Calculated properties

When gaseous GaCl(NMe2) (name: chloro(dimethylamido)gallium) is calculated with r2SCAN-D4//ωB97X-D3(BJ) (remark: not checked against measurements; the ion is at best metastable), the IE_ad is 7.33 eV. We ran PBE0-D3(BJ)//ωB97X-D3(BJ) on gaseous NbF4(OiPr) (name: tetrafluoro(isopropoxo)niobium) (remark: not checked against measurements; the ion is at best metastable) and found that its IE_ad is 10.01 eV. When gaseous Hf(OMe)3(SMe2) (name: (dimethyl sulfide)trimethoxohafnium) is calculated with ωB97M-V//ωB97X-D3(BJ) (remark: not checked against measurements), the IE_ad is 4.13 eV. We ran B2GP-PLYP-D3(BJ)//ωB97X-D3(BJ) on gaseous GeCl2(NMe2) (name: dichloro(dimethylamido)germanium) (remark: not checked against measurements; the ion is at best metastable) and found that its IE_ad is 7.30 eV. We ran ωB97M-V//ωB97X-D3(BJ) on gaseous Hf(OMe)3(PMe3) (name: trimethoxo(trimethylphosphine)hafnium) (remark: not checked against measurements) and found that its IE_ad is 3.88 eV. We ran CCSD(T)//ωB97X-D3(BJ) on gaseous Mo(EtCp) (name: (ethylcyclopentadienyl)molybdenum) (remark: not checked against measurements) and found that its AIE (cation rearranges) is 5.50 eV, its EA_vert is 0.95 eV and its vertical electron detachment energy of the anion is 1.25 eV. We ran r2SCAN-D4//ωB97X-D3(BJ) on gaseous AlMe2(hmds) (name: (bis(trimethylsilyl)amido)dimethylaluminium) (remark: not checked against measurements) and found that its IE_ad is 7.59 eV. We ran B2GP-PLYP-D3(BJ)//ωB97X-D3(BJ) on gaseous Ir(iPr-amd)(C2H4) (name: (N,N'-diisopropylacetamidinato)(ethylene)iridium) (remark: not checked against measurements) and found that its IE_ad is 6.09 eV, its EA_ad is 1.01 eV and its vertical electron detachment energy of the anion is 1.81 eV.